| compound | symmetry | system | theory | remark | result |
|---|---|---|---|---|---|
| Au3SnSb2 | I4/mmm | Ga substituting for Sn, 1 in 5 | r²SCAN | - | ΔE<sub>sub</sub> 0.15 eV |
| Ru<sub>2</sub>RhCo<sub>5</sub> | P3m1, trigonal | iron substitutional on ruthenium (site 1 of 2), 12.5% Fe | r²SCAN | - | unit-cell parameter a 2.592 angstrom; unit cell dimension c 16.46 angstrom; doped-site bond distance d<sub>avg</sub>, averaged over the 12 nearest neighbours 2.578 angstrom; per-atom volume change ΔV/V<sub>0</sub> -0.320 % |
| MnAu<sub>3</sub> | P6<sub>3</sub>/mmc, hexagonal | (0001) surface, 7.0 Å film | optPBE-vdW | not the ground state | work function Φ 4.99 eV |
| LaCo | P21/m | - | LDA | - | calculated band gap E<sub>g</sub> 0.00 eV |
| CaPd4Ga6 | P-6m2 | - | PET-OMat-S (machine-learned potential) | - | elastic constant C<sub>44</sub> 29.84 GPa; Poisson's ratio ν<sub>H</sub> in the Hill approximation 0.416 |
| Lu<sub>5</sub>Ge<sub>3</sub>C | P6<sub>3</sub>/mcm, hexagonal | neutral germanium-on-carbon antisite, 36-atom cell | r²SCAN+SOC | - | density of states within about 0.4 eV of the Fermi energy 0.397 states/eV per atom |
| Tl<sub>3</sub>SeF | P2<sub>1</sub>/m, monoclinic | (010) surface, 6.3 Å film | AM05 | doubtful: it includes the strain energy of another functional's geometry | surface formation energy 0.18 J m⁻² |
| Y<sub>2</sub>Ni<sub>2</sub>Sn | Immm, orthorhombic | (010) surface, 11.1 Å film | v2-sregTM | - | work function Φ 3.92 eV |
| Hf<sub>2</sub>Ru | P4/mmm, tetragonal | (101) surface, 12.3 Å film | HSEsol | doubtful: it includes the strain energy of another functional's geometry | surface formation energy 2.54 J m⁻² |
| MnAuO<sub>3</sub> | P2<sub>1</sub>/m, monoclinic | - | PET-OMat-S (machine-learned potential) | not the ground state | frequency of the lowest Γ-point optical mode (negative values denote imaginary frequencies) 105.9 cm-1 |
| Ba2AgZn3Sn4 | P-4m2 | neutral Sn vacancy (site 3 of 3), 30-atom cell | r²SCAN | - | density of states within about 0.4 eV of the Fermi energy 0.373 states/eV per atom |
| CuInSn | R-3m, rhombohedral | - | LDA | - | density of states within about 0.4 eV of the Fermi energy 0.376 states/eV per atom |
| HfZr<sub>5</sub>Ru<sub>4</sub> | P4/mmm, tetragonal | (110) surface, 4.6 Å film | PBEsol | - | surface formation energy 1.95 J m⁻² |
| Mg<sub>4</sub>Bi<sub>3</sub> | I-43d, cubic | - | r²SCAN | - | density of states within about 0.4 eV of the Fermi energy 0.484 states/eV per atom |
| PdTl<sub>2</sub>Br<sub>2</sub>Cl<sub>4</sub> | I4/mmm, tetragonal | - | PET-MAD-S 1.6 (machine-learned potential) | without LO-TO splitting | maximum zone-center phonon frequency (no LO-TO splitting) 332 cm-1 |
| Zr<sub>4</sub>CuP | P4/mcc, tetragonal | - | r²SCAN | - | density of states within about 0.4 eV of the Fermi energy 0.843 states/eV per atom |
| Ti<sub>7</sub>CuAl<sub>6</sub> | P2/m, monoclinic | neutral interstitial oxygen atom, 28-atom cell | r²SCAN | - | largest atomic shift in the host crystal 0.249 angstrom |
| La<sub>2</sub>Ir<sub>4</sub>CuGa<sub>3</sub> | P-4m2, tetragonal | neutral iridium vacancy (site 1 of 3), 30-atom cell | SG4 | - | density of states within about 0.4 eV of the Fermi energy 0.506 states/eV per atom |
| γ-GaSe | R3m | Ta substituting for Ga (site 2 of 2), 1 in 14 | r²SCAN+D3(BJ) | - | ΔE<sub>sub</sub> 2.60 eV |
| YMn2PN | Cmcm | (100) surface, 3.6 Å film | PBEsol+SOC | - | largest local magnetic moment (spin contribution) 3.599 Bohr magnetons; maximum magnitude of the site-projected orbital moment 0.018 Bohr magnetons |
| Sr<sub>2</sub>Sb<sub>2</sub>O<sub>2</sub>S<sub>3</sub> | C2/m, monoclinic | neutral antimony self-interstitial, 27-atom cell | PBEsol | doubtful: the moment doesn't fit the electron count, so bands are partly filled on this k-mesh | total magnetic moment per cell 0.726 Bohr magnetons; largest local magnetic moment (spin contribution) 0.091 Bohr magnetons |
| ScInGaN<sub>3</sub> | P-3m1, trigonal | titanium substitutional on scandium, 1 in 8 | LDA | doubtful: it includes the strain energy of another functional's geometry | ΔE<sub>sub</sub> 1.37 eV |
| Cd<sub>4</sub>HgS<sub>3</sub>Se<sub>2</sub> | Imm2, orthorhombic | - | LDA | - | directionally averaged hole effective mass (harmonic mean) 0.135 m₀ |
| HfPtSe3Te | C2/m | sheet, 1 layer | LDA | doubtful: it includes the strain energy of another functional's geometry | ΔE<sub>f</sub> -0.66 eV per atom |